1. CrSiS3 in R-3, no. 148: r2SCAN+rVV10 mass density 3.11 g/cm3, energy relative to competing phases 24 meV per atom, cohesive energy of the solid 4.39 eV atom⁻¹
2. WAuCuTe4 in P2_1/m, no. 11: r2SCAN heat of formation 0.01 eV atom⁻¹